DFT results

(0001)-oriented hexagonal Ca2PdAl3 surface (P63/mmc), a half layer of Pd termination above Ca; r²SCAN; tensile surface stress averaged over directions: 0.8 N/m
(011)-oriented orthorhombic La4C2Br5 surface (Immm), a half layer of Br termination above Br and La; r2SCAN+rVV10; tensile surface stress averaged over directions: 0.2 N/m
(100)-oriented monoclinic Tc2P3 surface (C2/m), P termination above P and P; r²SCAN; tensile surface stress averaged over directions: 1.2 N/m
MnCo4Ge6 (I-42m), (101) surface, ending in half a plane of Ge over Ge and Co; r²SCAN; tensile surface stress averaged over directions: -0.3 N/m
(001)-oriented tetragonal Mn5GeB2 surface (I4/mcm), a half layer of Ge termination above 2 Mn; r²SCAN; tensile surface stress averaged over directions: 1.3 N/m
(010)-oriented orthorhombic Y2Pt surface (Pnma), Y2Pt termination above Y2Pt; r²SCAN; tensile surface stress averaged over directions: 0.2 N/m
(21-30)-oriented 4H-ZnS surface, a half layer of Zn2S2 termination above ZnS; r²SCAN; tensile surface stress averaged over directions: -0.1 N/m
(100)-oriented orthorhombic PNF2 surface (Cmc21), F termination above PN; r2SCAN+rVV10; tensile surface stress averaged over directions: 0.0 N/m
(110)-oriented vacancy-ordered double perovskite Rb2TiBr6 surface, 2 Br termination above Rb2TiBr2; r2SCAN+rVV10; tensile surface stress averaged over directions: 0.0 N/m
NiCu2Zn5 (I4/mmm), (114) surface, ending in NiCu2Zn5 over NiCu2Zn5; r²SCAN; tensile surface stress averaged over directions: 3.2 N/m
(100)-oriented perovskite BiRhO3 surface, 2 O termination above Bi; r²SCAN; tensile surface stress averaged over directions: 1.5 N/m
(10-11)-oriented rhombohedral Co3Ga4 surface (R-3m), Ga termination above Co, Ga, Co, Ga and Co; r²SCAN; tensile surface stress averaged over directions: 0.4 N/m
(100)-oriented monoclinic Ca3Ge2As4 surface (P21/c), Ca (out of CaGe) termination above a half layer of As, As, Ge (out of CaGe) and 2 Ca; r²SCAN; tensile surface stress averaged over directions: 0.0 N/m
(0001)-oriented trigonal Bi4In2S9 surface (P-3c1), Bi termination above 3 S and In; r2SCAN+rVV10; tensile surface stress averaged over directions: 0.8 N/m
(111)-oriented cubic Cu surface (Fm-3m), Cu termination above Cu; r²SCAN; tensile surface stress averaged over directions: 2.0 N/m
(101)-oriented tetragonal KNa2BN2 surface (I4/mmm), a half layer of K termination above Na; r²SCAN; tensile surface stress averaged over directions: 0.0 N/m
(111)-oriented cubic Ru2FeSi surface (Fm-3m), a half layer of Si termination above Ru; r²SCAN; tensile surface stress averaged over directions: 1.7 N/m
(101)-oriented tetragonal ScCu2Si2 surface (I4/mmm), a half layer of Sc termination above Cu; r²SCAN; tensile surface stress averaged over directions: 0.4 N/m
(001)-oriented monoclinic Ba4WN4Cl2 surface (P21/m), Ba termination above Cl; r2SCAN+rVV10; tensile surface stress averaged over directions: 0.3 N/m
(100)-oriented tetragonal Mg2AgSn surface (P4/mmm), a half layer of Mg termination above AgSn; r²SCAN; tensile surface stress averaged over directions: 1.3 N/m
(100)-oriented monoclinic Nb9WO25 surface (C2), a half layer of O termination above NbO; r2SCAN+U; tensile surface stress averaged over directions: 1.9 N/m
(010)-oriented monoclinic Ca6Ga2O surface (P21/c), Ca termination above Ca and Ga; r²SCAN; tensile surface stress averaged over directions: 0.7 N/m
YIr2Si2 (P4/nmm), (101) surface, ending in half a plane of Y over IrSi; r²SCAN; tensile surface stress averaged over directions: 2.4 N/m
(10-1)-oriented monoclinic YP5 surface (P21/m), 2 P termination above YP2; r²SCAN; tensile surface stress averaged over directions: 0.4 N/m
CeSb2 (Cmce), (111) surface, ending in Sb over Sb and Sb; r2SCAN+rVV10; tensile surface stress averaged over directions: -0.1 N/m
(100)-oriented orthorhombic Y6PdZn5 surface (Immm), Y6PdZn5 termination above Y6PdZn5; r²SCAN; tensile surface stress averaged over directions: 1.1 N/m
(001)-oriented orthorhombic Y5PtBi2 surface (Pnma), 2 Y termination above Y; r2SCAN+rVV10; tensile surface stress averaged over directions: 0.4 N/m
(20-1)-oriented monoclinic SrLaO surface (C2/m), O termination above La; r2SCAN+rVV10; tensile surface stress averaged over directions: 0.3 N/m
RbHg2 (Imma), (101) surface, ending in Rb over 2 Hg; r²SCAN; tensile surface stress averaged over directions: 0.3 N/m
(110)-oriented monoclinic YAg3P2S8 surface (C2/c), AgS termination above Ag and S; r²SCAN; tensile surface stress averaged over directions: -0.2 N/m
(111)-oriented monoclinic GaTaO4 surface (C2/m), O termination above TaO and Ga; r²SCAN; tensile surface stress averaged over directions: 0.5 N/m
CoP2 (P21/c), (100) surface, ending in P over Co; r²SCAN; tensile surface stress averaged over directions: -0.6 N/m